First-principles data

compound, symmetry, functional, atomic volume [Å3/atom]
NbMnB, No. 189, DFT-PBE, 11.1
Cr2MnB2, No. 58, DFT-PBE, 8.8
Mn3Fe4Co, No. 12, MEAM (force field), 11.8
YScIn2N4, No. 8, DFT-PBE, 13.1